{"formula": "Si (silicon)", "case": "Ca_i center, charge 0, spin 1, about C3v symmetry, nucleus: Si with 4 Si at 2.35 to 2.36 Å, 5.99 Å from the atom with the most spin, mean of 3 alike", "xc": "HSE06", "remark": "probably depends on the cell's size; rough, as it's sensitive to the k-mesh; the isotropic part lacks core polarization", "²⁹Si A-tensor principal component of least magnitude [MHz]": -12.5, "intermediate-magnitude principal value of the ²⁹Si hyperfine tensor [MHz]": -12.6, "²⁹Si HF tensor principal value A_ii (largest in magnitude) [MHz]": -12.9}